DFT results

- oxygen-vacancy–sulfur complex near the interface of an amorphous HfO2 film on amorphous In2O3, 2.4 Å into the amorphous In2O3 from interface 1: HISS (remark: one site in one model; shallow levels aren't counted; the passivant doesn't stay bonded at the defect; a nearby site is lower; a lower state of another sort isn't counted; includes a wider rearrangement of the stack; a more oxidized form may be more stable; its depth differs with its charge) stable charge with the Fermi level at the VBM of amorphous In2O3 6 e, stable charge with the Fermi level at the CBM of amorphous In2O3 0.00 e
- the aqueous oxidation of the Si-Sb bond of SiF3-SbH2 (a cluster model of antimony-doped silicon) by H2O2, 3 further explicit waters, etchant at 1 mol/L, multistep oxidation: r²SCAN-D4/SMD//B3LYP-D4 (remark: this method missed its lab check) Gibbs energy of the reactant complex relative to the separated reactants (25 °C) 29.0 kJ/mol, Gibbs energy of the first transition state relative to the separated reactants (Si-O forms and H transfer, 25 °C) 24.0 kJ/mol, Gibbs energy of the intermediate relative to the separated reactants (adduct, 25 °C) 17.2 kJ/mol, Gibbs energy of the second transition state relative to the separated reactants (Sb-O forms, Si-Sb breaks, O-O breaks and H transfer, 25 °C) 6.9 kJ/mol, Gibbs energy of the product complex relative to the separated reactants (25 °C) -420.3 kJ/mol
- restructured bare (001) surface of monoclinic ZrO2 following uptake of 5.6 HBr per nm², reaction HBr(g) → HBr(surface, split or whole), 1.07 nm² cell: RPBE//r²SCAN+rVV10 (remark: not checked against measurements; a rebuilt layer, which a real surface needn't reach) mean reaction energy (from zero up to this coverage) -0.60 eV, mean reaction energy (from 2.8 per nm² up to this coverage) -0.05 eV
- beta-Ga2O3 in C2/m, Ir on Ga's site, on the Ga site with 6 O neighbours at a mean 2.00 Å, net spin 2 μB at charge +2 and 1 μB at charge +1: r²SCAN (remark: the host also self-traps holes; such barriers missed their lab check, and real ones can be far lower) classical capture barrier from the configuration-coordinate curves (hole capture at charge +1) 0.01 eV, Marcus capture barrier (hole capture at charge +1) 0.01 eV
- amorphous Ga-Zn-O with Ga:Zn = 5:1, Ga atom (bonded to 4 O at 1.83 to 1.90 Å) (the 2nd highest in coupling of 3 such), defect-free, quenched sample 7: HSE06 on r²SCAN geometries (remark: such values missed their lab check; a learned potential made the glass) quadrupole coupling C_Q of ⁷¹Ga -13.4 MHz
- Ni2Al3 in P-3m1, Re on Al's site, the lowest of the inequivalent sites: r²SCAN Bader charge of Re -0.70 e, magnetic moment of Re 0.4 μB, relaxation volume 1.3 Å³, shortest Re-Ni distance 2.41 Å, shortest Re-Al distance 2.72 Å
- CH3CH(CH3)NCCH3* → CH3CH(CH3)NCCH2* + H* on η2-CuAl(001) (Al/Cu-terminated, axis convention b < c < a): RPBE//rev-vdW-DF2 activation barrier from the adsorbed reactant 1.28 eV
- amorphous-phase Al2O3, θ(F) = 7.2 nm⁻², ligand transfer F* + Ga(NMe2)3 → NMe2* + GaF(NMe2)2, which hands NMe2 to a top Al atom (originally bonded to 2 O and 2 F), 1.11 nm² cell: transition-state theory on RPBE//r²SCAN+rVV10 (remark: r2SCAN+rVV10 missed its lab check on barriers; a higher saddle may lie on the way; one patch of a glass that a learned potential made; the surface is metastable, as it has a lower form) log10 of the rate constant of crossing the barrier in s⁻¹ (from the adsorbed state, 150 °C) -1.5, log10 of the rate constant of crossing the barrier in s⁻¹ (from the adsorbed state, 250 °C) 0.9, log10 of the rate constant of crossing the barrier in s⁻¹ (from the adsorbed state, 350 °C) 2.6
- carbon (C) in Fd-3m, Se_C center, charge -1, spin 1/2, about Cs symmetry, nucleus: C with 3 C at 1.51 to 1.52 Å and 1 Se at 1.87 Å, 1.87 Å from the atom with the most spin, the higher in isotropic coupling's size of 2 such: r²SCAN on HSE06 geometries (remark: this charge is never the stable one; probably depends on the cell's size) net spin on the atom (in its Voronoi cell) 0.087 electrons
- H abstraction from adsorbed SiH2OC(CH3)(CHC(CH3)(O)), giving SiHOC(CH3)(CHC(CH3)(O))* + H*, on Rh(100): harmonic transition-state theory on rev-vdW-DF2 (remark: this method missed its lab check on barriers) log10 of the forward rate constant in s⁻¹ (200 °C) 10.5, log10 of the forward rate constant in s⁻¹ (300 °C) 11.0, log10 of the forward rate constant in s⁻¹ (400 °C) 11.4, log10 of the backward rate constant in s⁻¹ (300 °C, per site at unit coverages) 1.7
- zinc blende Al0.75Sc0.25N with C on 4.17% of the anion sites and O on 4.17% of the anion sites, stress-free, one quasi-random Al36Sc12C2N44O2 cell: HSE06 on r²SCAN+rVV10 geometries (remark: not checked against measurements) energy relative to the wurtzite phase 120.3 meV per formula unit
- amorphous phase of In-Ga-Zn-O with 2:3:1 cation stoichiometry, Ga atom (bonded to 4 O at 1.84 to 1.90 Å), defect-free, quenched sample 4: HSE06 on r²SCAN geometries (remark: such values missed their lab check; a learned potential made the glass) quadrupole coupling C_Q of ⁷¹Ga 12.6 MHz
- ordered Hf0.5Zr0.5O2 in Pc, C_O-C_O, polar orthorhombic phase, Hf and Zr in alternate (001) planes, charge +1, spin 1/2, on the O site with 2 Hf and 2 Zr at a mean 2.19 Å and the O site with 2 Hf and 2 Zr at a mean 2.19 Å, about C1 symmetry, nucleus: Zr with 5 O at 2.04 to 2.25 Å and 2 C at 2.24 to 2.27 Å, 2.24 Å from the atom with the most spin: HSE06 (remark: this charge is never the stable one) net spin on the atom (in its Voronoi cell) 0.145 electrons, net s spin on the atom (in its PAW sphere) 0.010 electrons, net p spin on the atom (in its PAW sphere) 0.004 electrons, net d spin on the atom (in its PAW sphere) 0.101 electrons, net f spin on the atom (in its PAW sphere) 0.002 electrons
- indium(III) phosphide (InP) in F-43m, interstitial H at the P core of the Lomer edge dislocation, Burgers vector 1/2⟨110⟩, line along ⟨110⟩, glide plane (001), core structure: 5/7 ring, one defect per 16.7 Å of line: HSE06 on r²SCAN geometries (remark: not checked against measurements; the crystal between the cell's cores is strongly sheared) most stable charge state (at the core, Fermi level at mid-gap) 1 e, most stable charge state (in the bulk, Fermi level at mid-gap) 1 e, transition level above the bulk valence band (+1/-1, in the bulk) 1.33 eV
- short-circuited TiN(111)/Al0.67Sc0.33N(0001)/TiN(111) capacitor with a wurtzite film and Ti-terminated electrodes, 8 cation planes thick, ordered alloy with zigzag chains of the rarer cation, rock-salt TiN strained to fit the film, single domain, with Al in place of the metal of the electrode's first plane at its top interface, at the top electrode: PBEsol with a finer k-mesh on r²SCAN+rVV10 geometries (remark: the same calculation in r2SCAN+rVV10 missed its lab check; the electrode is strained by up to 5.6%; an interface reacted; includes any change in the interface's bonding) change in the electron barrier on polarization switching (pointing away from the electrode minus toward it) -0.96 eV
- subsurface interstitial F under the Ni-terminated δ-Ni2Si(100) surface, axes b < a < c, the most weakly bound atom of an adsorbed layer of 5.7 F atoms/nm² (3 per cell), with the others left on the surface, most stable site 2.15 to 4.3 Å deep: rev-vdW-DF2 (remark: metastable, as a structure with a displaced host atom lies over 1 eV lower) largest displacement of a host atom (in the cell, from all its F atoms together) 1.16 Å, strain energy of the host lattice (in the cell, from all its F atoms together) 2.66 eV
- interstitial H in amorphous In-Hf-Zn-O with an In:Hf:Zn atomic ratio of 3:1:2, 145-atom sample no. 3: HSE06 + transition-state theory with r²SCAN prefactors (remark: a learned potential made the glass; the activation energy is too high, to judge by measurements on In-Ga-Zn oxides) log10 of the defect's diffusivity in cm²/s (charge +1, at 100 °C) -18.5, log10 of the defect's diffusivity in cm²/s (charge +1, at 200 °C) -14.9, log10 of the defect's diffusivity in cm²/s (charge +1, at 300 °C) -12.6, log10 of the defect's diffusivity in cm²/s (charge +1, at 400 °C) -11.0
- gaseous SbH2(OSiMe3), name: dihydrido(trimethylsiloxo)antimony: ωB97X-D3(BJ) Sb-H distance (center to ligand) 1.716 Å, Sb-O distance 1.947 Å, H-Sb-H angle 90 degrees, smallest H-Sb-O angle 96 degrees, largest H-Sb-O angle 97 degrees
- Mg-substituted ZnS in the zinc blende structure, with a Mg cation site fraction of 25%, stress-free, one quasi-random Zn36Mg12S48 cell: LDA (remark: the same calculation in HSE06 missed its lab check) calculated band gap (counting any defect levels) 2.36 eV
- reaction Ir(MeCp)* + O* → Ir(cyclo[C(CH2)CHCHCHCH])* + OH* on Ir(100): rev-vdW-DF2 C-H distance in the transition state (breaking bond) 1.52 Å, H-O distance in the transition state (forming bond) 1.12 Å, magnitude of the transition state's imaginary frequency (rigid slab) 944 cm-1, net Bader charge on the adsorbate in the transition state -0.32 e, zero-point correction to the forward barrier -0.15 eV
- substitutional N on an O site near the amorphous Al2O3/amorphous InGaZn4O7 interface, 2.3 Å into the amorphous Al2O3 from interface 1, at a site bonded to 4 Al: HISS (remark: one site in one model; includes a wider rearrangement of the stack; not converged with the cell's size; the same calculation in HSE06 missed its lab check) effective correlation energy U (charge +4) 1.64 eV
- the gas-phase protolysis VOCl3 + HCOOH → VO(HCOO)Cl2 + HCl: ωB97X-D3(BJ) reaction entropy at 298 K and 1 bar -24.4 J/(mol K), zero-point contribution to the reaction enthalpy -11.0 kJ/mol
- the reaction Ti(CH3)2Cp2(g) + SiH3N(CH3)2(g) → TiSi(s) + 16/7 CpH(g) + HN(CH3)2(g) + H2(g) + 4/7 CH4(g): r²SCAN+rVV10//rev-vdW-DF2 (remark: this method missed its lab check, putting depositions too far uphill) electronic reaction energy 1.14 eV, reaction free energy with each gas at 1 bar (200 °C) -0.74 eV, reaction free energy with each gas at 1 bar (300 °C) -1.12 eV, reaction free energy with each gas at 1 bar (400 °C) -1.48 eV
- V2AlC in P63/mmc, Fe migration by the vacancy mechanism, on Al's site, paired with a vacancy of Al: r²SCAN magnetic moment of Fe (at the transition state) 2.96 μB, relaxation volume (at the transition state) -0.7 Å³, shortest Fe-Al distance (at the transition state) 2.43 Å, shortest Fe-V distance (at the transition state) 2.45 Å
- vapor-phase protolysis MoOCl4 + CH3C(O)OH -> MoO(CH3C(O)O)Cl3 + HCl: ωB97X-D3(BJ) activation entropy at 298 K and 1 bar (from separated reactants, singlet path) -163.9 J/(mol K), zero-point contribution to the activation enthalpy (from separated reactants, singlet path) -7.9 kJ/mol
- α-cristobalite SiO2(101) with 4.9 single silanols per nm², band of the rock of CH3 bonded to N (mixed with the antisymmetric N-C stretch of CH3 bonded to N; the lower in wavenumber of 2 such; 9 modes per cell) at the reacting site after the step Hf-O-H* + Zr(NMe2)4 → Hf-O-Zr(NMe2)3* + HNMe2 (earlier: HfCl4 binds at O-H and loses Cl as HCl, then H2O replaces the grafted group's Cl with OH, releasing HCl (three times)), 1.6 nm² cell: r²SCAN+rVV10 (remark: such values missed their lab check in r2SCAN+rVV10; the product may have lower forms) harmonic wavenumber (intensity-weighted mean) 1093 cm-1, harmonic wavenumber with D in place of H 835 cm-1
- the reaction CH3CH2OH* → CH2CH2OH* + H* on Mo(110) precovered with 10.7 CO per nm², 1.12 nm² cell: harmonic transition-state theory on rev-vdW-DF2 (remark: this method missed its lab check on clean surfaces' barriers; the barrier may be too high, as the path starts above the reactants' lowest state) log10 of the forward rate constant in s⁻¹ (200 °C) 1.7, log10 of the forward rate constant in s⁻¹ (300 °C) 3.5, log10 of the forward rate constant in s⁻¹ (400 °C) 4.8, log10 of the backward rate constant in s⁻¹ (300 °C, per site at unit coverages) 4.9, log10 of the reaction probability per collision from the gas (300 °C, if the layer doesn't block it) -10.8
- SiHCl2 adsorbed on Si-terminated tetragonal WSi2(112) precovered with 4.8 CH3 per nm², 1.24 nm² cell: RPBE//rev-vdW-DF2 (remark: the same calculation in rev-vdW-DF2 missed its lab check on clean surfaces; the surface itself rearranges; the layer rearranges into a higher form than its reference, and a lower one may exist; an adsorbed state may be short-lived) change in adsorption energy from the clean surface (positive if weaker) 1.75 eV
- bare Cu(100), ordered monolayer of the alcohol C8H18O (R-OH → RO* + ½ H2, R = octyl), 3.94 molecules per nm², 1 per cell: rev-vdW-DF2 (remark: this kind of calculation missed its lab check; such tilts were far too large) tilt of the tails from the surface normal 42 degrees
- Ta2AlC in P63/mmc, B_i migration, at rest B takes a site of C and pushes that atom out, in the fastest direction, within the (001) plane, under 1 bar each of B2H6 and H2, as if the solution stayed dilute and no compound formed: r²SCAN+rVV10 + harmonic transition-state theory on rescaled r²SCAN geometries and vibrations (remark: not checked against measurements; the lowest interstitial has a host atom off its site, which may take a high barrier to reach; in the undisturbed crystal it would dissolve less, bind to vacancies more strongly and perhaps move faster; reaching this path from the most stable site may cost more; beyond the dilute limit, so only a formal value) log10 of the permeability in atoms/(m s) (400 °C) 11.3, log10 of the permeability in atoms/(m s) (800 °C) 17.4
- initially unpassivated In0.5Ga0.5As(110) with chlorine adsorbed to an areal density of 5.5 atoms/nm², removal of one surface atom as AsCl3(g), 1.46 nm² cell: RPBE//r²SCAN+rVV10 (remark: not checked against measurements; a rebuilt layer, which a real surface needn't reach; an upper bound; the alloy is an ordered stand-in) removal energy (at the easiest site found, with any ligands taken from the surface) 2.20 eV
- the reaction Ti(CH3)Cl3* → Ti(CH2)Cl3* + H* on Al-terminated Al3Ti(110) precovered with 17.1 H per nm², 1.4 nm² cell: harmonic transition-state theory on optB88-vdW//rev-vdW-DF2 (remark: the same calculation in rev-vdW-DF2 missed its lab check on clean surfaces' barriers; the search may have missed a lower arrangement of the layer; a lower path may have been missed; any barrier to entering the layer is left out; may be too fast, as any rise to the separated fragments isn't counted) log10 of the reaction probability per collision from the gas (300 °C, if the layer doesn't block it) -4.8